Computed values

| formula | space group | method | result |
|---|---|---|---|
| NbRu2Li | Fm-3m | PBEsol | average DOS within approximately ±0.4 eV of the Fermi level 0.773 states/eV per atom |
| CoNiMn2 | P4/mmm | r2SCAN | average DOS within approximately ±0.4 eV of the Fermi level 0.497 states/eV per atom; spin polarization near the Fermi level 49.69 %; highest spin magnetic moment among all atomic sites 3.490 μ_B |